Crystal & Case & Functional & Remark & Stacking energy relative to AbBcBbA BcCaCcB [meV per unit cell] & Distance from the top atomic plane of the lower layer to the bottom atomic plane of the upper layer [angstrom] & Electrostatic potential step Δφ across the slab (vacuum above minus below) [mV] \\
\hline
bilayer of WSiGeN4 (N-Ge-N-W-N-Si-N from the bottom) on WSi2N4 with its upper layer shifted 5/6 of the cell's long diagonal from AbBcBbA AbBcBbA stacking & sites lettered from the bottom, anions in capitals, strained to a common lattice, AbBcBbA BcCaCcB is at 1/3 & r2SCAN+rVV10 & not checked against measurements & 43.64 & 3.198 & 526.9 \\